{"compound": "amorphous 1:1:4 indium-gallium-zinc oxide", "system": "In atom (bonded to 6 O at 2.12 to 2.57 Å), quenched sample no. 4, free of defects", "method": "LAK on r2SCAN geometries", "remark": "such values missed their lab check, which had only other elements; a learned potential made the glass", "C_Q(¹¹⁵In) [MHz]": 236}